Computed values

Crystal	System	Functional	Remark	Result
α-cristobalite SiO2(101) with 4.9 single silanols per nm²	N atom (in C6H16HfN2O; bonded to 2 C and Hf; N-C 1.45 Å, N-Hf 2.05 Å) of the adsorbed product of the step O-Hf(NEtMe)3* + O → O-HfO(NEtMe)2* + NEtMe (earlier: Hf(NEtMe)4 binds at O-H and loses NEtMe as HNEtMe), coverage 0.61 per nm²	r²SCAN on r²SCAN+rVV10 geometries	the product may have lower forms	Bader charge of N (ground state) -1.23 e; Bader charge of N (with the core hole, counting its charge) -1.21 e; local spin moment of N (ground state) 0.21 μB; local spin moment of N (with the core hole) 0.01 μB; adsorbate's gain of Bader electrons with the core hole (which overstates the charge transfer) 0.14
bare GaN(10-10)	surface N atom (bonded to 3 Ga, and to Si of the adsorbate; 0.1 Å above the adsorbate-free surface's top heavy atom) beside reacted SiHMe3 (split into C2H7Si (on N) and CH3 (on Ga)), coverage 1.01 per nm²	r²SCAN on r²SCAN+rVV10 geometries	other products may be lower	Bader charge of N (ground state) -1.88 e; Bader charge of N (with the core hole, counting its charge) -1.50 e
2H-AlN	nearest-neighbor Zr_Al–N_i pair, net charge -2 e	DFT (r2SCAN)	-	Bader charge of N (one atom 1.1 Å from the defect's centre) -2.24 e; Bader charge of N (mean over 2 atoms 1.9 Å from the defect's centre) -2.16 e; Bader charge of Al (mean over 2 atoms 2.2 Å from the defect's centre) 2.41 e; Bader charge of Al (mean over 2 atoms 2.3 Å from the defect's centre) 2.42 e; Bader charge of N (one atom 2.6 Å from the defect's centre) -2.37 e; Bader charge of N (mean over 2 atoms 2.9 Å from the defect's centre) -2.25 e
bare (0001)-oriented β-Si3N4 surface	surface N atom (bonded to 2 Si, and to Ta of the adsorbate; 0.2 Å below the adsorbate-free surface's top heavy atom) beside intact adsorbed TaCl5, surface concentration Γ = 0.67 nm⁻²	r²SCAN on r²SCAN+rVV10 geometries	the surface is metastable, as it has a lower form; partly dissociated, with a bond stretched by over 18%	Bader charge of N (ground state) -1.93 e